Computed values

With DFT-PBE, we obtain for the (100) facet of AlAs3Ga2 (space group I-4m2) (6.1 Å thick layer) an average nearest-neighbor distance ⟨d_NN⟩ of 2.481 Å, a film thickness t from the outermost nuclear positions of 4.564 Å and a shortest interatomic distance of 2.457 Å. Calculations on a 2D sheet of InSe4V (space group Pmn21) (2 ML) with PBE+D3(BJ) yield an average nearest-neighbor distance ⟨d_NN⟩ of 2.511 Å, a thickness between the outermost atoms of 8.871 Å and an average layer-to-layer distance of 5.755 Å.